Computed values

glassy GeS2, reaction S-S + HF → S-F + H-S of one molecule with one S-S bond, at one 2.05 Å bond picked as typical, with the attacked S bonded to 1 S and 1 Ge, and the leaving S to 2 S at an angle of 107° to the bond
functional: PBE0-D3(BJ) on r2SCAN+rVV10 geometries
remark: the same calculation in r2SCAN+rVV10 missed its lab check on reaction energies; a learned potential made the glass
overall reaction energy from the free gas molecule and guest-free glass to the product (negative if downhill): 1.42 eV